DFT results

## Si0.5Ge0.5(100)-(2×1), with one Cl on each dimer atom, one impact of a neutral 15 eV Ar atom, incident along the normal, on a line that passes 0.53 Å from Cl 2.0 Å above the top and 1.22 Å from Ge at the top, slab at 0 K, depths below the host's highest atom, negative above it
r2SCAN molecular dynamics results
remark: one trajectory, not a mean
kinetic energy of the slab (at 194.8 fs): 3.12 eV
kinetic energy of the slab (at 320.8 fs): 3.67 eV

## clean monoclinic HfO2(-111) surface, one impact of a neutral 25 eV Xe atom, incident along the normal, on a line that passes 0.80 Å from O 1.2 Å below the top and 1.59 Å from Hf 1.2 Å below the top, slab at 0 K, depths below the host's highest atom, negative above it
r2SCAN molecular dynamics results
remark: one trajectory, not a mean
kinetic energy of the slab (at 1.3 fs): 0.00 eV
kinetic energy of the slab (at 11.6 fs): 0.00 eV
kinetic energy of the slab (at 22.3 fs): 0.00 eV
kinetic energy of the slab (at 33 fs): 0.03 eV
kinetic energy of the slab (at 43.9 fs): 0.47 eV
kinetic energy of the slab (at 58 fs): 4.03 eV